Computed values

TiZr3Ga2 [Fmm2], on the lattice of HfZr3Ga2 by r²SCAN => mean distance to the closest neighbouring atom 2.810 Å, average Ti-site bond length (15 nearest neighbors) 3.252 Å
GaAlN2 [Pmmn, No. 59], -1% biaxial strain in the (100) plane by MN12-SX => computed Eg 4.0 eV
Sn5SSe2Te2 [R3m, No. 160] by MACE-MPA-0 (machine-learned potential) => formation energy per atom -0.4 eV per atom
Ge4SnSe3Te2 [R3m, No. 160] by r²SCAN => theoretical density 5.699 g/cm^3, mean distance to the closest neighbouring atom 2.749 Å, unit-cell edge length a 4.089 Å, length of lattice vector c 54.41 Å, average Ge-site bond length (6 nearest neighbors) 2.977 Å
Cu2CdSnS2Te2 [C2, No. 5] by HSE => cell volume per atom 26 Å^3/atom
Ta2Ni [I4/mmm, No. 139] by PET-OMat-S (machine-learned potential) (remark: without LO-TO splitting) => highest Γ-point phonon frequency 200 cm-1
Ir2CuAl [P4/mmm, No. 123] by LDA (VWN) => DOS within ~0.2 eV of EF 0.947 states/eV per atom, Fermi-surface average of vF 3.059 10⁵ m/s
Mg5CdO6 [P-6m2] by HSE => computed Eg^dir 3.270 eV, median energy of optical transitions 11.85 eV
BaPt2Ga2 [I4/mmm, No. 139] by vdW-DF2 => cell volume per atom 24 Å^3/atom
Sn4PbSe5 [I4/m, No. 87], at 8 GPa by MACE-MPA-0 (machine-learned potential) => cell volume per atom 25 Å^3/atom
Sn3ZnO4 [Amm2, No. 38], -1% biaxial strain in the (001) plane by HSE06+D3 => cell volume per atom 17 Å^3/atom
Hf2TiSe3Te3 [P3m1], +4.5% uniaxial strain along [11-20], other dimensions held by HSE06+D3(BJ) => computed Eg 0.0 eV